Relaxed structures from a DFT study of interstitial Ti at the 30° Shockley partial in Ge (Fd-3m)

They can include metastable forms and reference structures, such as a clean host or a free molecule. Learned potentials proposed many of the starting structures, and made any amorphous part.

The defect in the dipole's cell (Ge576Ti, charge +1, net moment 3 μB), relaxed in r2SCAN:
577
Lattice="21.4749 -19.7064 0.976 20.3655 19.7064 -0.8394 0 0 16.0607" pbc="T T T"
Ge 12.52 9.412 -0.33
Ge 28.771 10.253 -0.281
Ge 17.225 6.145 -0.163
Ge 26.493 6.961 -0.196
Ge 26.473 9.411 -0.2
Ge 14.857 10.231 -0.212
Ge 14.888 12.702 -0.184
Ge 21.939 2.861 -0.057
Ge 17.278 3.687 -0.096
Ge 24.241 3.687 -0.086
Ge 24.187 6.141 -0.139
Ge 19.547 6.958 -0.135
Ge 19.528 9.416 -0.147
Ge 21.847 10.233 -0.144
Ge 21.856 12.691 -0.111
Ge 17.228 13.515 -0.117
Ge 24.171 13.513 -0.141
Ge 24.212 15.969 -0.07
Ge 17.307 15.975 -0.021
Ge 19.641 16.81 -0.008
Ge 19.742 -0.416 0.083
Ge 15.199 0.405 0.071
Ge 22.041 0.406 0.057
Ge 12.935 -0.43 0.153
Ge 12.968 -2.901 0.286
Ge 26.883 -2.865 0.256
Ge 29.326 -6.953 0.426
Ge 10.747 -6.303 0.461
Ge 31.663 -6.098 0.533
Ge 10.74 -3.897 0.46
Ge 31.67 -3.602 0.463
Ge 8.411 -7.023 0.585
Ge 6.147 -2.896 0.706
Ge 34.041 -2.828 0.885
Ge 6.21 -0.411 0.881
Ge 3.956 0.428 0.98
Ge 41.307 -0.424 1.118
Ge 39.024 0.423 1.182
Ge 4.238 2.886 1.206
Ge 6.606 3.686 1.284
Ge 34.268 -0.381 1.355
Ge 6.649 6.153 1.37
Ge 34.564 3.777 1.503
Ge 34.586 6.214 1.543
Ge 8.998 6.937 1.581
Ge 11.347 10.263 1.643
Ge 32.26 3.004 1.716
Ge 13.715 6.132 1.75
Ge 29.956 7.013 1.67
Ge 29.943 9.451 1.695
Ge 9.603 -0.655 1.795
Ge 11.436 2.809 1.754
Ge 13.756 3.667 1.833
Ge 27.708 3.702 1.848
Ge 27.665 6.156 1.799
Ge 16.042 6.956 1.829
Ge 16.033 9.42 1.809
Ge 25.314 10.228 1.817
Ge 25.315 12.677 1.846
Ge 18.456 2.864 1.936
Ge 25.415 2.867 1.919
Ge 20.768 3.682 1.939
Ge 20.713 6.138 1.882
Ge 23.025 6.956 1.87
Ge 23.003 9.41 1.859
Ge 18.362 10.234 1.859
Ge 18.381 12.695 1.893
Ge 20.707 13.516 1.908
Ge 30.093 -0.393 2.005
Ge 25.544 0.412 2.008
Ge 20.768 15.974 1.989
Ge 23.087 16.806 1.964
Ge 16.285 -0.419 2.132
Ge 23.246 -0.417 2.053
Ge 11.751 0.382 2.134
Ge 18.584 0.41 2.088
Ge 18.773 -16.811 2.199
Ge 21.095 -15.983 2.176
Ge 21.059 -3.691 2.203
Ge 16.415 -2.875 2.223
Ge 23.37 -2.871 2.203
Ge 21.141 -13.525 2.25
Ge 16.527 -12.682 2.309
Ge 23.467 -12.708 2.265
Ge 16.524 -10.233 2.334
Ge 23.479 -10.247 2.296
Ge 18.836 -9.417 2.293
Ge 25.808 -9.434 2.343
Ge 18.809 -6.964 2.279
Ge 25.794 -6.971 2.32
Ge 14.171 -6.164 2.347
Ge 21.121 -6.146 2.266
Ge 14.124 -3.71 2.292
Ge 28.076 -3.683 2.307
Ge 32.241 0.646 2.35
Ge 28.122 -6.148 2.401
Ge 9.584 -3.011 2.435
Ge 30.396 -2.821 2.384
Ge 30.493 -10.283 2.511
Ge 11.895 -9.457 2.459
Ge 11.88 -7.019 2.482
Ge 32.843 -6.956 2.575
Ge 7.257 -6.219 2.613
Ge 7.28 -3.78 2.659
Ge 35.192 -6.168 2.784
Ge 7.583 0.373 2.805
Ge 35.245 -3.701 2.867
Ge 37.615 -2.894 2.957
Ge 2.842 -0.427 2.981
Ge 0.561 0.418 3.042
Ge 37.902 -0.436 3.177
Ge 35.646 0.405 3.274
Ge 7.804 2.822 3.273
Ge 35.703 2.89 3.453
Ge 10.177 6.078 3.625
Ge 33.429 7.016 3.569
Ge 10.175 3.582 3.687
Ge 31.097 3.89 3.687
Ge 31.092 6.296 3.69
Ge 12.512 6.935 3.728
Ge 12.515 9.42 3.681
Ge 28.789 10.236 3.734
Ge 26.502 6.973 3.814
Ge 26.478 9.422 3.813
Ge 14.853 10.234 3.804
Ge 14.878 12.706 3.828
Ge 14.95 2.852 3.885
Ge 28.866 2.896 3.853
Ge 17.271 3.679 3.923
Ge 24.249 3.686 3.924
Ge 17.219 6.139 3.855
Ge 24.198 6.141 3.873
Ge 19.542 6.955 3.882
Ge 19.528 9.415 3.868
Ge 21.848 10.234 3.871
Ge 21.863 12.693 3.903
Ge 17.218 13.515 3.904
Ge 24.182 13.513 3.873
Ge 24.233 15.972 3.941
Ge 28.895 0.426 3.974
Ge 21.947 2.863 3.955
Ge 17.277 15.976 3.986
Ge 19.615 16.808 4.007
Ge 19.79 -0.413 4.085
Ge 26.632 -0.413 4.067
Ge 15.074 0.401 4.121
Ge 22.088 0.41 4.058
Ge 22.227 -16.816 4.175
Ge 17.64 -15.976 4.229
Ge 24.565 -15.987 4.198
Ge 17.587 -3.695 4.229
Ge 24.543 -3.698 4.233
Ge 19.887 -2.868 4.197
Ge 12.767 -0.456 4.232
Ge 17.673 -13.519 4.296
Ge 24.621 -13.526 4.276
Ge 19.988 -12.7 4.267
Ge 26.961 -12.717 4.342
Ge 19.991 -10.242 4.297
Ge 22.311 -9.427 4.299
Ge 15.343 -6.97 4.342
Ge 22.286 -6.969 4.283
Ge 24.607 -6.156 4.308
Ge 17.648 -6.148 4.287
Ge 12.97 -2.903 4.309
Ge 26.854 -2.862 4.264
Ge 13.067 -10.26 4.434
Ge 26.983 -10.248 4.365
Ge 15.366 -9.419 4.351
Ge 29.328 -6.954 4.435
Ge 29.323 -9.437 4.487
Ge 10.7 -6.172 4.486
Ge 31.666 -6.099 4.537
Ge 10.683 -3.71 4.494
Ge 31.669 -3.606 4.458
Ge 8.408 -7.022 4.603
Ge 6.191 -2.926 4.712
Ge 6.406 -0.46 4.827
Ge 34.056 -2.853 4.857
Ge 4.105 0.407 4.945
Ge 32.308 0.642 4.913
Ge 34.44 -0.426 5.242
Ge 41.244 -0.426 5.172
Ge 38.962 0.418 5.24
Ge 4.259 2.876 5.209
Ge 6.62 3.677 5.279
Ge 6.658 6.147 5.373
Ge 34.588 3.782 5.479
Ge 34.593 6.218 5.549
Ge 32.294 2.992 5.59
Ge 9.003 6.934 5.59
Ge 29.952 7.018 5.736
Ge 29.944 9.455 5.739
Ge 11.343 10.265 5.659
Ge 11.405 2.791 5.784
Ge 27.694 3.719 5.849
Ge 13.703 6.122 5.767
Ge 27.656 6.169 5.819
Ge 16.034 6.95 5.846
Ge 16.029 9.416 5.823
Ge 25.314 10.223 5.835
Ge 30.256 -0.357 5.895
Ge 18.462 2.863 5.949
Ge 25.407 2.872 5.942
Ge 13.738 3.651 5.852
Ge 20.716 6.138 5.895
Ge 23.028 6.955 5.881
Ge 23.003 9.408 5.873
Ge 18.36 10.231 5.873
Ge 18.383 12.693 5.905
Ge 25.31 12.672 5.869
Ge 20.71 13.516 5.919
Ge 20.772 3.682 5.952
Ge 20.766 15.974 5.993
Ge 23.092 16.808 5.968
Ge 16.324 -0.421 6.098
Ge 23.217 -0.416 6.101
Ge 18.612 0.41 6.07
Ge 25.506 0.417 6.069
Ge 18.762 -16.814 6.218
Ge 21.086 -15.982 6.198
Ge 21.048 -3.692 6.218
Ge 16.424 -2.877 6.23
Ge 23.353 -2.871 6.213
Ge 21.135 -13.524 6.268
Ge 16.533 -12.68 6.316
Ge 23.461 -12.703 6.283
Ge 16.525 -10.231 6.348
Ge 23.477 -10.243 6.311
Ge 18.836 -9.417 6.309
Ge 18.806 -6.964 6.298
Ge 25.795 -6.965 6.332
Ge 21.118 -6.148 6.283
Ge 14.133 -3.713 6.313
Ge 28.073 -3.671 6.303
Ge 11.575 0.356 6.257
Ge 11.896 -9.462 6.445
Ge 25.808 -9.431 6.359
Ge 11.886 -7.026 6.444
Ge 14.177 -6.167 6.355
Ge 28.126 -6.141 6.406
Ge 30.393 -2.792 6.358
Ge 30.491 -10.286 6.524
Ge 32.825 -6.953 6.594
Ge 7.249 -6.225 6.635
Ge 9.551 -3 6.585
Ge 7.258 -3.788 6.707
Ge 35.178 -6.189 6.812
Ge 35.255 -3.718 6.839
Ge 2.906 -0.424 6.938
Ge 7.395 0.412 6.929
Ge 37.609 -2.885 6.985
Ge 0.621 0.418 7.012
Ge 37.776 -0.417 7.235
Ge 9.531 -0.648 7.259
Ge 35.482 0.451 7.311
Ge 7.767 2.845 7.307
Ge 35.666 2.921 7.471
Ge 10.168 6.082 7.644
Ge 33.435 7.016 7.581
Ge 10.156 3.589 7.709
Ge 31.15 3.704 7.672
Ge 31.142 6.169 7.697
Ge 12.507 6.934 7.743
Ge 12.516 9.417 7.693
Ge 26.492 6.963 7.837
Ge 26.473 9.412 7.832
Ge 14.854 10.232 7.819
Ge 28.772 10.253 7.75
Ge 14.885 12.705 7.849
Ge 29.059 0.481 7.896
Ge 14.965 2.853 7.896
Ge 28.855 2.92 7.852
Ge 17.279 3.686 7.935
Ge 24.241 3.688 7.944
Ge 17.226 6.144 7.868
Ge 24.187 6.141 7.892
Ge 19.547 6.958 7.896
Ge 19.528 9.416 7.884
Ge 21.848 10.233 7.886
Ge 21.856 12.692 7.92
Ge 17.225 13.516 7.915
Ge 24.171 13.513 7.89
Ge 26.756 -0.4 8.049
Ge 21.94 2.861 7.973
Ge 17.288 15.977 8.005
Ge 24.21 15.969 7.959
Ge 19.629 16.811 8.018
Ge 19.742 -0.416 8.114
Ge 15.199 0.404 8.102
Ge 22.04 0.406 8.088
Ge 22.24 -16.816 8.182
Ge 17.625 -15.978 8.247
Ge 24.578 -15.991 8.202
Ge 17.581 -3.693 8.249
Ge 24.528 -3.693 8.239
Ge 19.882 -2.871 8.218
Ge 26.838 -2.858 8.248
Ge 12.935 -0.43 8.184
Ge 17.663 -13.519 8.312
Ge 24.626 -13.53 8.284
Ge 19.983 -12.702 8.285
Ge 19.991 -10.244 8.312
Ge 22.311 -9.427 8.316
Ge 22.289 -6.968 8.298
Ge 24.612 -6.153 8.322
Ge 17.637 -6.148 8.305
Ge 12.97 -2.901 8.317
Ge 26.966 -12.728 8.351
Ge 26.982 -10.256 8.378
Ge 13.051 -10.243 8.449
Ge 15.361 -9.426 8.367
Ge 15.332 -6.976 8.36
Ge 29.315 -6.958 8.445
Ge 31.61 -3.606 8.422
Ge 29.319 -9.443 8.501
Ge 10.748 -6.302 8.492
Ge 10.742 -3.896 8.491
Ge 8.411 -7.023 8.617
Ge 31.647 -6.097 8.562
Ge 6.145 -2.896 8.735
Ge 34.143 -2.851 8.859
Ge 6.207 -0.41 8.911
Ge 3.952 0.428 9.01
Ge 41.304 -0.423 9.147
Ge 39.023 0.427 9.208
Ge 4.236 2.886 9.236
Ge 6.605 3.685 9.314
Ge 34.379 -0.295 9.384
Ge 6.648 6.153 9.4
Ge 34.578 3.763 9.531
Ge 34.584 6.207 9.57
Ge 8.998 6.936 9.611
Ge 32.255 3.033 9.743
Ge 29.957 7.011 9.701
Ge 29.944 9.45 9.726
Ge 11.347 10.262 9.669
Ge 9.602 -0.654 9.825
Ge 11.436 2.809 9.784
Ge 13.714 6.134 9.778
Ge 27.665 6.157 9.833
Ge 16.032 9.421 9.84
Ge 25.315 10.227 9.85
Ge 13.755 3.669 9.862
Ge 27.706 3.703 9.882
Ge 20.713 6.137 9.913
Ge 16.042 6.957 9.859
Ge 23.025 6.955 9.901
Ge 23.004 9.409 9.89
Ge 18.361 10.236 9.888
Ge 18.381 12.697 9.924
Ge 25.315 12.677 9.877
Ge 20.707 13.518 9.938
Ge 30.041 -0.394 9.984
Ge 25.546 0.413 10.04
Ge 18.457 2.862 9.967
Ge 25.413 2.869 9.951
Ge 20.769 3.681 9.97
Ge 20.762 15.976 10.015
Ge 23.083 16.807 9.991
Ge 23.246 -0.417 10.085
Ge 18.584 0.408 10.119
Ge 18.772 -16.807 10.227
Ge 21.095 -15.984 10.206
Ge 21.057 -3.691 10.236
Ge 23.367 -2.871 10.238
Ge 16.285 -0.42 10.163
Ge 11.751 0.383 10.164
Ge 21.139 -13.526 10.28
Ge 16.528 -12.687 10.338
Ge 23.465 -12.712 10.295
Ge 23.473 -10.252 10.326
Ge 18.835 -9.42 10.323
Ge 18.808 -6.965 10.309
Ge 21.12 -6.147 10.297
Ge 14.127 -3.711 10.322
Ge 27.916 -3.73 10.327
Ge 16.418 -2.875 10.254
Ge 30.183 -2.868 10.314
Ge 16.523 -10.236 10.363
Ge 25.802 -9.446 10.374
Ge 25.777 -6.985 10.352
Ge 14.172 -6.165 10.377
Ge 28.11 -6.186 10.432
Ge 32.239 0.668 10.384
Ge 30.491 -10.284 10.54
Ge 11.896 -9.459 10.488
Ge 11.881 -7.021 10.512
Ge 9.583 -3.011 10.465
Ge 32.837 -6.957 10.603
Ge 7.256 -6.218 10.644
Ti 32.539 -1.982 10.627
Ge 7.279 -3.779 10.688
Ge 35.184 -6.17 10.818
Ge 7.582 0.374 10.835
Ge 35.283 -3.699 10.925
Ge 37.638 -2.874 11.005
Ge 2.838 -0.426 11.012
Ge 0.556 0.419 11.075
Ge 37.917 -0.416 11.219
Ge 35.678 0.46 11.343
Ge 7.803 2.822 11.304
Ge 35.721 2.931 11.504
Ge 33.432 7.012 11.599
Ge 10.174 3.582 11.717
Ge 31.091 3.884 11.73
Ge 10.178 6.079 11.655
Ge 31.094 6.294 11.72
Ge 12.517 9.421 11.711
Ge 12.512 6.936 11.756
Ge 26.504 6.968 11.85
Ge 26.478 9.419 11.846
Ge 14.854 10.239 11.833
Ge 28.789 10.236 11.764
Ge 14.95 2.853 11.914
Ge 28.866 2.884 11.885
Ge 17.219 6.139 11.884
Ge 24.198 6.14 11.905
Ge 19.541 6.955 11.912
Ge 19.527 9.415 11.898
Ge 21.847 10.234 11.901
Ge 14.879 12.713 11.864
Ge 21.863 12.693 11.932
Ge 17.22 13.52 11.934
Ge 24.181 13.514 11.903
Ge 28.917 0.41 12.016
Ge 21.948 2.863 11.987
Ge 17.271 3.679 11.952
Ge 24.25 3.684 11.958
Ge 17.292 15.981 12.031
Ge 24.231 15.973 11.969
Ge 19.625 16.81 12.042
Ge 19.791 -0.414 12.116
Ge 26.64 -0.408 12.099
Ge 22.089 0.408 12.091
Ge 22.225 -16.816 12.206
Ge 24.564 -15.988 12.228
Ge 19.89 -2.869 12.233
Ge 15.074 0.401 12.151
Ge 17.658 -15.959 12.264
Ge 17.68 -13.507 12.328
Ge 24.619 -13.528 12.307
Ge 19.995 -12.694 12.299
Ge 19.994 -10.238 12.328
Ge 22.313 -9.425 12.331
Ge 22.285 -6.968 12.315
Ge 24.607 -6.157 12.345
Ge 17.648 -6.149 12.318
Ge 17.589 -3.695 12.262
Ge 24.531 -3.699 12.278
Ge 12.97 -2.903 12.339
Ge 26.838 -2.855 12.338
Ge 12.767 -0.456 12.262
Ge 26.959 -12.721 12.373
Ge 26.981 -10.252 12.397
Ge 15.367 -9.421 12.382
Ge 15.343 -6.971 12.373
Ge 13.068 -10.263 12.463
Ge 29.321 -9.446 12.519
Ge 29.325 -6.964 12.477
Ge 10.7 -6.173 12.516
Ge 10.683 -3.711 12.523
Ge 31.725 -3.682 12.548
Ge 8.407 -7.022 12.633
Ge 31.677 -6.152 12.592
Ge 6.189 -2.926 12.741
Ge 6.405 -0.459 12.856
Ge 34.121 -2.865 12.966
Ge 4.104 0.407 12.975
Ge 32.313 0.619 12.983
Ge 41.244 -0.424 13.211
Ge 4.259 2.876 13.24
Ge 34.477 -0.408 13.306
Ge 38.964 0.426 13.291
Ge 6.619 3.677 13.309
Ge 6.658 6.147 13.405
Ge 34.587 3.79 13.525
Ge 32.293 2.993 13.63
Ge 34.59 6.225 13.587
Ge 9.004 6.934 13.622
Ge 11.352 10.253 13.697
Ge 11.405 2.791 13.814
Ge 13.702 6.123 13.798
Ge 29.952 7.015 13.768
Ge 29.943 9.453 13.768
Ge 13.738 3.651 13.882
Ge 27.702 3.699 13.892
Ge 20.715 6.138 13.924
Ge 27.661 6.155 13.852
Ge 16.034 6.95 13.874
Ge 23.027 6.955 13.911
Ge 16.03 9.416 13.852
Ge 23.002 9.408 13.903
Ge 18.361 10.231 13.902
Ge 25.313 10.224 13.865
Ge 18.385 12.692 13.935
Ge 25.31 12.673 13.898
Ge 20.711 13.516 13.949
Ge 30.261 -0.386 13.951
Ge 18.462 2.864 13.979
Ge 25.409 2.868 13.976
Ge 20.772 3.682 13.982
Ge 20.774 15.974 14.027
Ge 23.097 16.808 13.999
Ge 16.323 -0.421 14.128
Ge 23.221 -0.418 14.133
Ge 18.612 0.41 14.101
Ge 25.512 0.413 14.107
Ge 21.09 -15.979 14.231
Ge 18.766 -16.807 14.257
Ge 21.137 -13.521 14.3
Ge 23.463 -12.702 14.315
Ge 23.479 -10.241 14.343
Ge 18.837 -9.416 14.341
Ge 18.806 -6.963 14.33
Ge 21.118 -6.147 14.317
Ge 14.132 -3.714 14.343
Ge 21.051 -3.692 14.257
Ge 16.422 -2.877 14.261
Ge 23.358 -2.872 14.263
Ge 11.575 0.356 14.287
Ge 16.534 -12.679 14.35
Ge 16.525 -10.23 14.38
Ge 25.81 -9.43 14.392
Ge 25.798 -6.965 14.367
Ge 14.177 -6.167 14.385
Ge 28.13 -6.143 14.447
Ge 28.102 -3.673 14.354
Ge 30.443 -2.82 14.424
Ge 11.896 -9.464 14.475
Ge 11.885 -7.027 14.474
Ge 30.495 -10.286 14.557
Ge 32.846 -6.973 14.643
Ge 9.55 -3 14.614
Ge 7.249 -6.224 14.665
Ge 7.256 -3.788 14.736
Ge 35.19 -6.165 14.844
Ge 35.284 -3.694 14.983
Ge 37.63 -2.879 15.03
Ge 2.909 -0.424 14.97
Ge 0.626 0.42 15.046
Ge 7.395 0.412 14.959
Ge 9.532 -0.648 15.289
Ge 37.762 -0.409 15.28
Ge 7.767 2.844 15.337
Ge 35.464 0.464 15.412
Ge 35.666 2.929 15.517
Ge 33.431 7.02 15.617
Ge 10.156 3.588 15.739
Ge 31.155 3.702 15.722
Ge 10.168 6.082 15.676
Ge 31.14 6.166 15.727
Ge 12.508 6.931 15.777
Ge 14.964 2.853 15.926
Ge 28.868 2.889 15.894
Ge 29.066 0.44 15.971
Ge 26.759 -0.413 16.084
Ge 22.243 -16.815 16.215
Ge 24.58 -15.989 16.233
Ge 17.624 -15.974 16.284
Ge 17.665 -13.516 16.346
Ge 24.629 -13.528 16.315
Ge 19.984 -12.7 16.316
Ge 19.993 -10.242 16.344
Ge 22.313 -9.424 16.347
Ge 22.293 -6.966 16.329
Ge 17.636 -6.148 16.335
Ge 17.578 -3.693 16.28
Ge 24.56 -3.691 16.281
Ge 19.878 -2.87 16.25
Ge 26.969 -12.725 16.382
Ge 26.987 -10.253 16.41
Ge 15.36 -9.425 16.399
Ge 15.331 -6.975 16.391
Ge 24.615 -6.15 16.356
Ge 13.049 -10.241 16.482
Ge 29.324 -9.438 16.533
